Calculated properties

| Compound | Symmetry | System | Functional | Quadrupole coupling eQVzz/h of ¹⁷O [MHz] | Net spin on the atom (in its Voronoi cell) [electrons] |
|---|---|---|---|---|---|
| quartz (silicon dioxide) | P3_221 | O–O defect pair (O(i)–O(i)), charge -1, spin 1/2, about C1 symmetry, nucleus: O with 2 Si at 1.61 to 1.64 Å, 2.42 Å from the atom with the most spin | r²SCAN on HSE06 geometries | -5.35 | 0.025 |